MACE-MPA-0 (machine-learned potential) gives trigonal BaSr2MgSi2O8 (P-3m1) (remark: without LO-TO splitting) a top zone-centre optical mode of 963 cm-1.
r²SCAN predicts that Bi3FeO (Pm-3m) (on the lattice of Bi3GaO) (remark: doubtful) has a softest optical mode frequency at q = 0 (negative if unstable) of -90.83 cm-1.